* scheelite-type VYO4, silicon in an interstitial position: r2SCAN (remark: with the framework broken) E_bind (single Si interstitial) 1.03 eV
* Nb3SiC (space group Cmcm, orthorhombic), silicon interstitial: r2SCAN (remark: with one C atom pushed out of its site) E_bind (single Si interstitial) -4.53 eV, relaxation volume of one Si interstitial 20.7 Å³